DFT results

compound & space group & case & theory & remark & result \\
\hline
trigonal Sn4InAl3Ba4H4 & P3m1, no. 156 & - & HSE06 & - & formation enthalpy -0.6 eV/atom \\
Zn2SiO4-V & Imma, no. 74 & silver substituting for zinc (site 2 of 3), 1-in-8 replacement & PBEsol & - & substitutional energy 3.7 eV \\
monoclinic SnGe4Si & Pm, no. 6 & neutral silicon on the tin site (next to 4 Ge), 24-atom simulation cell & r2SCAN+rVV10 & - & DOS within ~0.4 eV of EF 0.041 states/eV per atom \\
monoclinic Al4Pt7Sn & Cm, no. 8 & distant pair & OFR2 & - & DOS within ~0.4 eV of EF 0.349 states/eV per atom \\
triclinic Ti3TaNb2Hf2C8 & P1, no. 1 & - & r2SCAN & - & DOS within ~0.4 eV of EF 0.252 states/eV per atom; energy relative to the composition-weighted average of HfNbTi2C4 and HfNbTa2C4 in their C2/m forms -13.32 meV atom⁻¹ \\
trigonal Al3GaSc2N6 & P3m1, no. 156 & neutral scandium vacancy (site 1 of 2), 48-atom simulation cell, with respect to the elemental phases & r2SCAN+D3(BJ)-ATM & - & defect formation enthalpy ΔHf 9.5 eV \\
tetragonal Co8Ti (1 0 1) surface & I4/mmm, no. 139 & 9.5-Å-thick slab & MEAM (force field) & - & surface energy σ 2.3 J/m2 \\
monoclinic Sn5Pd2Mg4 & P2/m, no. 10 & cadmium substituting for tin (site 2 of 3), 1-in-15 replacement & r2SCAN & doubtful: the k-mesh, or the interpolation on it, may be too coarse & cell parameter a 7.637 angstrom; unit-cell edge length b 3.305 angstrom; cell length c 9.339 angstrom; avg. dopant–NN distance (12 neighbors) 3.215 angstrom; relative change in volume per atom -0.819 % \\
hexagonal Ba5As3 & P63/mcm, no. 193 & - & PET-MAD-S 1.6 (machine-learned potential) & - & V/N 38 Å³/atom \\
trigonal FeTi3Zr3Se2 & P31m, no. 157 & - & HSE06 & - & calculated band-gap energy 0.0 eV \\
ZrW4Mo5 & P4/mmm & (101) surface, 12.4 Å film & rev-vdW-DF2 & - & DOS within ~0.2 eV of EF 0.770 states/eV per atom \\
SrSiVBiO8 & P3 & - & PBEsol & - & crystallographic density Dx 5.257 g/cc; average distance from each atom to its closest neighbor 1.856 angstrom; cell parameter a 5.128 angstrom; cell length c 6.985 angstrom; average distance between V and its 4 nearest neighbours 1.729 angstrom; average distance between Bi and its 4 nearest neighbours 2.002 angstrom \\